[RPBE] Mg8Ag7Bi (001) surface in P4/mmm, tetragonal: chlorine adsorption energy calculated with the RPBE functional = -0.28 eV, OH adsorption energy using the revised PBE functional of Hammer, Hansen and Nørskov = -0.18 eV, DFT-RPBE adsorption energy of atomic chlorine minus that of OH = -0.10 eV